Simulation summary

When MnPt3Cu [Cmcm] is calculated with r2SCAN, the density of states at the Fermi energy is 0.48 per eV per atom. When AlBiBa$_2$S$_5$ [No. 62] is calculated with r2SCAN shifted to the HSE06 gap with spin–orbit coupling, the direct-transition absorption onset at α = 1 × 10⁴ cm⁻¹ is 3.01 eV, the theoretical absorption onset relative to the band gap is 0.10 eV, the direct-transition absorption onset at α = 10 × 10⁴ cm⁻¹ is 3.21 eV, the absorption coefficient at 589 nm from direct transitions is 0.00 per μm and the ideal solar cell efficiency for a 0.5 μm thick absorber with direct absorption only is 4.3 %.